1. monoclinic TiCl4 (titanium tetrachloride) [C2/c]: PBE+D3(BJ) formation energy -1.65 eV per atom
2. tetragonal LaBiOSe2 (100) [P4/nmm], slab thickness = 8.2 Å: revPBE EA 4.02 eV
3. tetragonal CoNiSi4 [P4/mmm], substitutional Ag impurity at the Ni site, 1 in every 4 substituted: AM05 (remark: doubtful: it includes the strain energy of another functional's geometry) energy of substitution 3.41 eV
4. monoclinic Cd3SSeTe [Cm]: PBEsol electron band mass 0.06 m0
5. NiFe [P-6m2], (11-20) surface, 6.2 Å film: PBE net spin moment 1.75 Bohr magnetons per atom
6. monoclinic BiInS3 [Cm]: PET-OMat-S+D3(BJ) (machine-learned potential) B_0 38 GPa
7. CrB-type nickel monoboride (001), slab thickness = 10.4 Å: LDA calculated VBM–CBM gap 0.00 eV [experiment: bulk NiB (Cmcm): band gap = 0 eV (metallic, no gap)]
8. YPb3 [Pm-3m], (111) surface, 8.5 Å film: r2SCAN surface energy per unit area 0.40 J/m2
9. NbP [I41md], under -2% of biaxial strain in the (001) plane: LDA calculated occupied-unoccupied gap 0.000 eV
10. monoclinic In4TeSeS2 [Pm], ultrathin sheet, 2 layers thick: r2SCAN+D3(BJ) mean nearest-neighbour distance 2.613 Å, separation of the outermost nuclei along the surface normal 13.93 Å, average interlayer spacing 8.496 Å
11. 1T-hafnium diselenide, substitutional P impurity at the Se site, 1 in every 18 substituted: PET-OMAD-S (machine-learned potential) (remark: doubtful: it includes the strain energy of another functional's geometry) energy of substitution 1.76 eV
12. tetragonal SrCu2As2 [I4/mmm], neutral N interstitial, 25-site supercell: PBEsol maximum host-atom displacement Δr_max 0.317 Å
13. rhombohedral K2O6BrCl [R3m], substitutional Se impurity at the Cl site, 1 in every 4 substituted: HSE06@PBE calculated largest spacing between adjacent energy levels near the Fermi level 3.571 eV, calculated occupied-unoccupied gap 1.359 eV, total magnetization of the cell 1 μB, highest spin magnetic moment among all atomic sites 0.131 μB
14. B2 ScRh (110) [Pm-3m], slab thickness = 13.5 Å: HSE06 (remark: doubtful) WF 4.08 eV
15. Sn4S5Te2Se, ultrathin sheet: PBE mean nearest-neighbour distance 2.668 Å, separation of the outermost nuclei along the surface normal 3.575 Å, length of lattice vector a 3.810 Å, b-axis length 13.23 Å, mean separation ⟨d⟩ between selenium and its 3 closest neighbors 2.735 Å, mean separation ⟨d⟩ between tellurium and its 3 closest neighbors 2.918 Å
16. delta-hafnium nitride (110), slab thickness = 11.3 Å: rVV10 mean density of states in a window of roughly ±0.2 eV centred on E_F 0.457 states/eV per atom
17. tetradymite-type Sb2SeTe2, ultrathin sheet, 2 layers thick: r2SCAN+D4 ionisation energy 4.91 eV
18. rhombohedral PbCdSSe [R3m], substitutional In impurity at the Pb site, 1 in every 7 substituted: r2SCAN (remark: doubtful) energy of substitution 0.69 eV
19. monoclinic ordered Sb2Se1.5Te1.5 [C2/m]: PBE (remark: doubtful: it includes the strain energy of another functional's geometry) formation energy -0.15 eV per atom
20. HfTiN [Cmmm]: revPBE (remark: doubtful: it includes the strain energy of another functional's geometry) formation energy -1.27 eV per atom
21. SnO2 [I-4]: HSE06@PBE calculated VBM–CBM gap 3.87 eV [experiment: SnO2 (tetragonal): band gap = 3.6 eV (bulk value)]
22. GeSiO4 [C2], (001) surface, 6.3 Å film: RPBE ionisation energy 7.71 eV
23. AlInGa4P4As2 [Cm]: r2SCAN calculated largest spacing between adjacent energy levels near the Fermi level 1.655 eV, calculated occupied-unoccupied gap 1.655 eV
24. trigonal Si5GeC6 [P31m]: revPBE calculated VBM–CBM gap 0.63 eV